Calculated properties

Compound	System	Theory	Remark	Intrinsic coercive field from the path's steepest slope (forward) [MV/cm]	Intrinsic coercive field from the path's steepest slope (backward) [MV/cm]
polar orthorhombic (Pca21) ZrO2	(001) film at +2% biaxial strain, uniform polarization reversal with the polar and spacer layers swapping roles	r2SCAN+rVV10	this method missed its lab check; real films switch at far lower fields	9.6	9.5
w-GaN:La with La at 16.7% of cation sites	no applied stress, one quasirandom Ga40La8N48 supercell, single-domain homogeneous reversal by way of the h-BN-type structure	DFT (LDA)	the same calculation in r2SCAN+rVV10 missed its lab check; real films switch at far lower fields	32.9	31.8
Pca2₁ Hf0.5Zr0.5O2 with Y on 3.12% and Ta on 3.12% of the cation sites	unstressed, a single quasi-random Hf15Zr15YTaO64 supercell, uniform P reversal in which polar and spacer layers trade places	DFT-PBEsol	the same calculation in r2SCAN+rVV10 missed its lab check; another path to the same state is lower; real films switch at far lower fields	15.2	15.5
polar Pca2₁ Hf0.5Zr0.5O2 containing Ca on 3.12% of cation sites together with compensating O-site vacancies on 1.56% of O sites	biaxially strained (+2%) (111) film, single Zr16Hf15CaO63 SQS, coherent polarization reversal through the tetragonal structure	DFT-PBEsol	the same calculation in r2SCAN+rVV10 missed its lab check; the tetragonal structure is no minimum here, so the path may pass by others; real films switch at far lower fields	8.1	5.0
wz-GaN:Zn,Hf with 12.5% Zn and 12.5% Hf as percentages of all cation sites	no applied stress, one quasirandom Ga36Zn6Hf6N48 supercell, single-domain homogeneous reversal by way of the h-BN-type structure	DFT-r2SCAN	the same calculation in r2SCAN+rVV10 missed its lab check; real films switch at far lower fields	25.6	26.8
w-Al0.75Sc0.25N:Gd with Gd at 4.17% of cation sites	no applied stress, one quasirandom Al34Sc12Gd2N48 supercell, single-domain homogeneous reversal by way of the h-BN-type structure	DFT (LDA)	the same calculation in r2SCAN+rVV10 missed its lab check; real films switch at far lower fields	14.1	13.5
silicon-doped Hf0.5Zr0.5O2 in the polar Pca2_1 phase, Si on 6.25% of cation sites	biaxially strained (-1%) (111) film, single Hf15Zr15Si2O64 SQS, coherent polarization reversal through the tetragonal structure	DFT (LDA)	the same calculation in r2SCAN+rVV10 missed its lab check; the tetragonal structure is distorted; real films switch at far lower fields	13.2	9.7
polar orthorhombic (Pca21) HfO2 with Lu on 3.12% of the cation sites and Ta on 3.12% of the cation sites	stress-free, one quasi-random Hf30LuTaO64 cell, uniform polarization reversal with oxygen crossing the cation planes, through Pbcm	DFT-r2SCAN	the same calculation in r2SCAN+rVV10 missed its lab check; real films switch at far lower fields	19.5	19.8
polar Pca2₁ Hf0.5Zr0.5O2 containing Ga on 6.25% of cation sites together with compensating O-site vacancies on 1.56% of O sites	biaxially strained (-1%) (001) film, single Hf15Zr15Ga2O63 SQS, coherent polarization reversal through the tetragonal structure	r2SCAN+rVV10	this method missed its lab check; real films switch at far lower fields	7.7	5.2
polar orthorhombic (Pca21) HfO2 with Ca on 3.12% of the cation sites and compensating vacancies on 1.56% of the O sites	(111) film at +2% biaxial strain, one quasi-random Hf31CaO63 cell, uniform polarization reversal with the polar and spacer layers swapping roles	DFT-PBEsol	the same calculation in r2SCAN+rVV10 missed its lab check; another path to the same state is lower; real films switch at far lower fields	14.5	13.1
cerium-doped Hf0.5Zr0.5O2 in the polar Pca2_1 phase, Ce on 3.12% of cation sites	zero external stress, single Zr16Hf15CeO64 SQS cell, concerted ferroelectric switching by O migration across the cation layers via Pbcm	DFT-PBEsol	the same calculation in r2SCAN+rVV10 missed its lab check; real films switch at far lower fields	15.7	15.7
polar orthorhombic (Pca21) HfO2 with Ca on 6.25% of the cation sites and compensating vacancies on 3.12% of the O sites	stress-free, one quasi-random Hf30Ca2O62 cell, uniform polarization reversal with the polar and spacer layers swapping roles	DFT-PBEsol	the same calculation in r2SCAN+rVV10 missed its lab check; real films switch at far lower fields	10.5	5.1